Calculated properties

transition-state theory on r²SCAN-D4//PBE0-D3(BJ) with Lindemann falloff run on gas-phase reaction cyclo[CH2CH2CH2CH2CH2] → cyclo[CH2CH2CH2CHCH] + H2 (remark: the same calculation in ωB97M-V missed its lab check on main-group rates) finished: log10 k(T, p) in s⁻¹ for T = 300 °C, p = 100 Pa, bath gas N2 = -28.0
CCSD(T)//ωB97X-D3(BJ) run on gas-phase dissociative electron attachment e⁻ + YH(NHMe)2 → YH(NHMe) + NHMe⁻ (remark: not checked against measurements) finished: thermodynamic threshold energy at 0 K = 3.54 eV
B2GP-PLYP-D3(BJ)//ωB97X-D3(BJ) run on the gas-phase dissociative ionization e⁻ + BMe(OtBu) → B(OtBu)⁺ (as loosely held pieces) + CH3 + 2 e⁻ (remark: not checked against measurements) finished: thermodynamic threshold energy at 0 K = 10.35 eV
r²SCAN-D4//ωB97X-D3(BJ) run on reaction RuH(PF3)2(g) + e⁻ → Ru(PF3)2(g) + H⁻(g) (remark: not checked against measurements; a ground state's spin is unsure) finished: thermodynamic threshold energy at 0 K = 2.16 eV
ωB97M-V//ωB97X-D3(BJ) run on reaction CrF5(g) → CrF4(g) + F(g) (remark: not checked against measurements) finished: ΔE_diss(0 K) = 0.98 eV
LAK + Boltzmann transport with a constant relaxation time run on BaPd5 [P6/mmm], r2SCAN structure (remark: the same calculation in r2SCAN missed its lab check on Hall coefficients for a constant mean free path; a component's sign depends on the scattering that is assumed) finished: ordinary low-field Hall coefficient RH for B ∥ a at 295 K (negative for electrons) = -1.88 ×10⁻¹⁰ m³/C, initial slope dρ_H/dB of the ordinary Hall resistivity at 295 K for B ∥ c (negative if electron-like) = 1.14 ×10⁻¹⁰ m³/C, ordinary Hall effect (OHE) coefficient averaged over orientations at 295 K (weak field, negative for electrons) = -0.875 ×10⁻¹⁰ m³/C
rev-vdW-DF2 run on solid C2H8Br2Si2 (SMILES Br[SiH2]CC[SiH2]Br), molecular crystal of Pbca symmetry, primitive cell containing 4 formula units (remark: this method missed its lab check on differences between like compounds; probably too high, as the crystal has no thermal expansion or disorder) finished: sublimation entropy ΔS_sub at 298 K and 1 bar = 207 J/(mol K)
RPBE//r²SCAN+rVV10 run on bare Ru(0001), full inhibitor layer of (dimethylamino)dimethyl(3,3,3-trifluoropropyl)silane (bound by SiMe2(C2H4CF3)(NMe2) → SiC7H15NF3* + ½ H2), 1.57 nm² cell, 1.9 molecules per nm² (remark: r2SCAN+rVV10 missed its lab check on layers' densities and losses) finished: average reaction energy per molecule = 1.31 eV, adsorption reaction energy of the weakest-bound molecule in the layer (negative = exothermic) = 1.77 eV
harmonic transition-state theory on rev-vdW-DF2 run on elementary step CH3C(CH2)NCCH2* + * → CH3C(CH2)N* + CH2C* on Si-terminated NiSi2(111) (remark: this method missed its lab check on barriers) finished: decadic logarithm of the forward rate coefficient in s⁻¹ at 200 °C = 1.3, decadic logarithm of the forward rate coefficient in s⁻¹ at 300 °C = 3.3, decadic logarithm of the forward rate coefficient in s⁻¹ at 400 °C = 4.7, log10 of the reverse rate constant in s⁻¹ at 300 °C, per site at unit coverages = 5.3, log10 of the fraction of gas-phase collisions with the surface that lead to reaction at 300 °C = 0.0
TASK on r²SCAN geometries run on bulk Ge (Fd-3m) containing In_Ge defects at a site fraction of 1.56% (6.8×10²⁰ cm⁻³), non-SOC calculation, ordered array of neutral impurities, host at its undoped r2SCAN lattice constants, conduction band edge defined at L (remark: not checked against measurements) finished: shift with doping of the lowest-lying state of the split conduction band minimum (CBM) = 0.031 eV, unfolding weight of the lowest-energy CBM sublevel = 73 %, change in energy on doping of the second-lowest level arising from the conduction band edge splitting = 0.252 eV, spectral weight (split conduction band edge, 2nd-lowest level) = 16 %
harmonic transition-state theory on rev-vdW-DF2 run on SiH3SiH2(ads) → SiH3(ads) + SiH2(ads) on Mo(321) (remark: this method missed its lab check on barriers; the barrier may be far too high, as the path may not begin at the reactant's lowest pose) finished: log10 of the reverse rate constant in s⁻¹ at 300 °C, per site at unit coverages = -3.9
PBEsol with a finer k-mesh on r²SCAN+rVV10 geometries run on wurtzite-structured GaN(0001) thin film with nitrogen-terminated MoN(0001) top and bottom electrodes shorted together, film thickness 8 cation planes, NiAs-structured MoN strained in-plane to match the film, atomically sharp interfaces, single-domain state (remark: the same calculation in r2SCAN+rVV10 missed its lab check; an electrode reconstructed; carriers spilled into the film in r2SCAN+rVV10, so barriers and fields reflect a pinned band edge, not the interface; includes any change in the interface's bonding) finished: change in electron barrier height on polarisation reversal (pointing away from the electrode minus towards it) = -2.15 eV
DFT (PBEsol) run on Bi_3 on single-layer MoS2, putative global minimum, unreacted with the surface (remark: the same calculation in r2SCAN+rVV10 missed its lab check) finished: Eb/n relative to isolated adatoms (positive = attractive) = 1.69 eV, energy required to detach a single atom from the cluster onto the bare surface as an isolated adatom = 2.44 eV, E_bind per atom, free-atom reference (positive = stable) = 2.03 eV
LAK + defect scattering theory run on niobium disilicide (NbSi2) [P6222], off-center substitutional B at the Nb site (remark: not checked against measurements) finished: isotropic average of the dilute-limit defect resistivity per at.% = 64.9 μΩ cm per at.%
transition-state theory on rev-vdW-DF2//r²SCAN+rVV10 run on OH-terminated amorphous HfO2 (6.7 OH nm⁻²), reaction O-H* + HfCp2Cl2 → O-Hf(C5H5)2Cl* + HCl (HfCp2Cl2 = dichlorobis(cyclopentadienyl)hafnium) at a full inhibitor layer of aniline (bound by aniline + OH* → C6H6N* + H2O; 4.2 per nm²), less one molecule per cell,, in-plane cell area 1.19 nm², pressure of the gas 10 Pa (remark: not checked against measurements; from a constrained structure, not a true saddle; one patch of a glass that a learned potential made; with estimated vibrations) finished: decadic logarithm of the rate coefficient in s⁻¹ for reaction out of the adsorbed state at 250 °C = -2.7
optB88-vdW//rev-vdW-DF2 run on reaction EtCpH* → (EtCp)* + H* on Ni/Si-terminated NiSi(010) (axes b < a < c), EtCpH: 1-ethylcyclopentadiene (remark: the same calculation in rev-vdW-DF2 missed its lab check) finished: energy barrier for the surface reaction from the adsorbed initial state = 0.96 eV, apparent activation barrier, referenced to the gas-phase reactant = -1.42 eV
one-shot HSE06 on r²SCAN+rVV10 orbitals and geometries run on a free-standing (-111) film of 2 cation layers cut from monoclinic (P21/c) Hf0.5Zr0.5O2, Hf and Zr in alternate planes, bare (remark: not checked against measurements; the k-mesh can miss a band edge) finished: ionization energy of the surface with the higher vacuum level = 7.55 eV, depth of the valence band maximum below the lower of the two surface vacuum levels = 7.50 eV, EA (higher-vacuum-level surface) = 2.09 eV, depth of the conduction band minimum below the lower of the two surface vacuum levels = 2.04 eV, theoretical energy band gap (counting any surface states) = 5.46 eV
rev-vdW-DF2 with HSE06 band edges run on zinc-blende InSb [F-43m], Ta on In's site, with the pure elements as reservoirs (remark: an unsure finite-size correction; not checked against measurements) finished: formation energy with the Fermi level at midgap = 2.49 eV, equilibrium charge state for a mid-gap Fermi level = 1 e
rev-vdW-DF2 run on Ni(CH3CH(CH2)NCHCHNCH(CH3)CH3) adsorbed on Ni-terminated δ-Ni2Si(100) (axes b < a < c) finished: longest nickel-nitrogen bond length in the adsorbate = 2.05 angstrom, longest carbon-nitrogen bond length in the adsorbate = 1.50 angstrom
transition-state theory on ωB97M-V//r²SCAN+rVV10 run on OH-terminated amorphous SiO2 (4.1 OH nm⁻²), reaction O-H* + Mo(NtBu)2(NMe2)2 → O-Mo(NtBu)2(NMe2)* + HNMe2 (Mo(NtBu)2(NMe2)2 = bis(tert-butylimido)bis(dimethylamido)molybdenum) at a full inhibitor layer of bis(dimethylamino)dimethylsilane (bound by SiMe2(NMe2)2 + H* → SiC4H12N* + C2H7N; 2.1 per nm²), in-plane cell area 1.45 nm², pressure of the gas 10 Pa (remark: not checked against measurements; from a constrained structure, not a true saddle; one patch of a glass that a learned potential made; the slab has a lower form; with estimated vibrations) finished: activation energy for reaction out of the adsorbed state from the Arrhenius equation at 250 °C = 0.68 eV, decadic logarithm of the rate coefficient in s⁻¹ for reaction out of the adsorbed state at 250 °C = 1.2, log kb (base 10, backward reaction, s⁻¹) at 250 °C = 6.4, log10 of the reactive uptake coefficient at 250 °C = -10.9
RPBE on rescaled r²SCAN geometries run on ruthenium monosilicide (RuSi) [Pm-3m], freestanding (100) thin film (t = 1.9 nm), 13-layer slab, Si-terminated on both sides (remark: this method missed its lab check on elements' work functions) finished: workfunction ϕ = 5.27 eV
HSE06 on r²SCAN geometries run on reduced-density amorphous InGaZnO4 (ρ = 5.53 g cm⁻³), O atom (neighbours Ga at 1.83 Å (which has 4 O), Zn at 1.90 Å (4 O), Zn at 1.92 Å (5 O); 2.51 Å from the defect) at interstitial H (charge 0; as H on metal; nearest metals Zn at 1.8 Å, Zn at 1.8 Å, Zn at 2.5 Å, Zn at 2.6 Å and Ga at 2.8 Å) (remark: a learned potential made the glass; the structure isn't a minimum in HSE06; this form is never the stable one in HSE06) finished: ¹⁷O isotropic hyperfine coupling constant = -16.1 MHz, smallest-magnitude principal value of the ¹⁷O hyperfine tensor = -3.8 MHz, intermediate-magnitude principal value of the ¹⁷O hyperfine tensor = -4.1 MHz, ¹⁷O HFC tensor principal value of greatest magnitude = -40.2 MHz
r²SCAN+rVV10 run on single Cu adatom at a B-type step on Cu(111) with In in every other edge site (remark: the adatom is metastable, as it's lower once it enters or rearranges the surface; the added element's arrangement is assumed) finished: energy change on moving from the terrace to the foot of the step = -0.638 eV
r²SCAN ΔSCF on HSE06 geometries run on amorphous SiO2 with a monoclinic HfO2(001) overlayer, O atom (bonded to 1 Si at 1.63 Å and 2 Hf at 2.02 to 2.35 Å; 3.3 Å from the defect's centre; at the interface) at an O vacancy (charge -1; spin moment 1 μB; 0.2 Å into the monoclinic HfO2 from the interface) in a stack (remark: atoms' shifts narrowly missed their lab check; one small model of the interface; the mean of any spin-split line) finished: O 1s core-level shift (CLS) referenced to the same atom in the defect-free cell = -0.34 eV
r²SCAN+rVV10 run on bare AlN(10-10), O atom (in ClMoO2; bonded to Mo) of reacted MoO2Cl2 (split into ClMoO2 (on Al and N) and Cl (on Al)), coverage 1.08 per nm² (remark: other products may be lower) finished: O-Mo bond distance = 1.67 angstrom, height above the topmost non-hydrogen atom of the adsorbate-free surface = 2.9 angstrom
ωB97M(2)//PBE0-D3(BJ) run on the gas-phase reaction Al(EtCp)(CH3)2 → Al(cyclo[C(CH2CH2)CHCHCHCH])(CH3) + CH4 (remark: the same calculation in ωB97M-V missed its lab check on main-group barriers) finished: single-step activation enthalpy at 298 K = 214.5 kJ mol⁻¹
HISS run on H_i near the a-HfO2/a-Al2O3 interface, distance to interface 2 = 0.8 Å, in a-Al2O3, CN(O) = 1 at q = +1, CN(Hf) = 2 at q = -1 (remark: one site in one model; the H stays a proton, with its electrons on the stack's own atoms; not converged with the cell's size; a charge may be bound only by the small cell; its depth differs with its charge; the same calculation in HSE06 missed its lab check) finished: effective electron correlation energy, U_eff, of the defect in charge state 0 = -3.33 eV
r²SCAN+rVV10//rev-vdW-DF2 run on Ni(CH2CHCH2) adsorbed on (110)-oriented, Al/Ni-terminated NiAl after predeposition of 12.8 Al atoms per nm², 0.94 nm² surface supercell (remark: the same calculation in rev-vdW-DF2 missed its lab check on clean surfaces) finished: formation energy (reference species: Ni(s), CH4(g), H2(g)) = 1.91 eV
DFT (r2SCAN) run on amorphous GaZnO_x (Ga/Zn = 2/1), O atom (bonded to 2 Ga and 1 Zn; 2.93 Å from the defect) at interstitial H (charge -1; as H on metal; nearest metals Zn at 1.7 Å, Zn at 1.8 Å, Zn at 1.9 Å, Ga at 3.1 Å and Ga at 3.5 Å) (remark: such values missed their lab check; a learned potential made the glass; usually not the lowest form at this charge; includes a lasting rearrangement of the glass) finished: C_Q(¹⁷O) = 5.47 MHz, electric-field-gradient (EFG) asymmetry η = 0.54
scalar-relativistic r²SCAN run on single gas-phase pair of neutral Pd and Cs atoms, in the lowest electronic state located finished: energy of the HOMO with the atoms 2.4 Å apart = -2.98 eV
RPBE on rescaled r²SCAN geometries run on aluminum (Al) [Fm-3m], isolated [110] wire in vacuum, 1 nm in diameter,, 14-atom repeat unit finished: density of states at the Fermi level = 0.611 states/(eV atom)
a collision-limit estimate on ωB97M-V//PBE0-D3(BJ) run on gas-phase reaction SiMeF3 → SiF3 + Me (remark: not checked against measurements) finished: common logarithm of an upper bound on the high-pressure-limit rate constant in s⁻¹ at 200 °C = -29.5, common logarithm of an upper bound on the high-pressure-limit rate constant in s⁻¹ at 300 °C = -21.2, common logarithm of an upper bound on the high-pressure-limit rate constant in s⁻¹ at 400 °C = -15.3